First-principles data

ordered PbS₀.₄Se₀.₄Te₀.₂ (space group C2/m) / DFT (PBEsol) / cell volume per atom 28 Å^3/atom
AgCrNb₂ (space group P4/mmm) / r2SCAN meta-GGA / density of states within about 0.2 eV of the Fermi energy 0.939 states/eV per atom / ⟨v_F⟩ 2.882 10⁵ m/s
Co₂GeTi (space group P4₂/mmc) / SOGGA / density of states within about 0.4 eV of the Fermi energy 0.928 states/eV per atom / spin polarisation in the vicinity of the Fermi level -2.44 % / maximum atom-resolved spin moment 0.783 Bohr magnetons
Fe3CoPt2Ni2 (space group Pmmm), +1.5% uniaxial strain along [100] / r2SCAN meta-GGA / magnetic moment 1.6 μ_B/atom
MgGeS3 (space group Pnma) / DFT (PBEsol) / cell volume per atom 18 Å^3/atom
CoScTiZn (space group P4mm) / DFT (PBEsol) / cell volume per atom 15 Å^3/atom
Nb₅S₂ (space group I4/mmm) / r2SCAN+D3(BJ) (remark: without LO-TO splitting) / ω_max(Γ) 318 cm^-1
Ge₂N₈Si₃Zr (space group Pm) / MACE-MPA-0 (machine-learned potential) / lowest zone-center optical phonon frequency (negative if imaginary) 69.63 cm^-1
HfIr₈ (space group I4/mmm) / SCAN / density of states within about 0.2 eV of the Fermi energy 1.042 states/eV per atom
CrHf₂Si₂ (space group C2/m), spins alternating (010) planes / r2SCAN meta-GGA / magnetic moment 0.0 μ_B/atom
AuGe4 (space group Ccce), +2.4% biaxial strain in the (010) plane / HSE06 hybrid DFT / computed VBM–CBM gap 0.0 eV
LiSmAg2P2 (space group P-3m1) / PET-OMat-S (machine-learned potential) / lowest zone-center optical phonon frequency (negative if imaginary) 73.20 cm^-1
O₆PbSn₂Sr (space group P4/nbm) / G0W0+BSE / n(589 nm) with excitonic effects 2.175
CN₄Ta₃Zr₂ (space group P3m1) / PET-OMat-S (machine-learned potential) / G_Hill 154.8 GPa / Young's modulus E in the Hill approximation 388.3 GPa / elastic stiffness constant C11 478.2 GPa / elastic stiffness constant C12 135.8 GPa / elastic stiffness constant C13 134.1 GPa / elastic stiffness constant C33 620.5 GPa
As₂Cd₂Sr (space group P-3m1), +1.6% uniaxial strain along [0001] / DFT (PBEsol) / E(ε) − E(0) 1.232 meV atom⁻¹ / σ (uniaxial, tension positive) 1.141 GPa
Bi₂MnO₉Sr₃ (space group P-3m1) / HLE17 / magnetic moment 0.2 μ_B/atom
zinc germanium arsenide (ZnGeAs₂) (space group R3m) / r2SCAN meta-GGA (remark: doubtful) / formation energy from the elements -0.2 eV per atom [measured: ZnGeAs2 (I-42d): formation enthalpy = -73.2 kJ/mol]
HfRh₅ (space group Cmmm), at 2 GPa / OFR2 / density of states within about 0.2 eV of the Fermi energy 1.112 states/eV per atom
Br₂Cl₄KSbZn (space group C2) / r2SCAN meta-GGA / formation energy from the elements -1.3 eV per atom
GaIn₆Sb₇ (space group R3) / r2SCAN meta-GGA / cell volume per atom 34 Å^3/atom
O₆OsSr₂Ti (space group Fm-3m) / r2SCAN+SOC / density of states within about 0.2 eV of the Fermi energy 0.379 states/eV per atom
ordered Cs₁.₅Rb₀.₅Se (space group Ibam) / HISS+SOC (remark: doubtful: it includes the strain energy of another functional's geometry) / E − E(P-4m2 ordering) -2.857 meV atom⁻¹
ordered Hf₂.₅Zr₀.₅CP (space group Amm2), +3% biaxial strain in the (100) plane / vdW-DF-C09 / density of states within about 0.2 eV of the Fermi energy 0.399 states/eV per atom
ordered Sc₀.₅In₀.₅N (space group P3m1) / r2SCAN+rVV10 / computed minimum vertical band gap 1.141 eV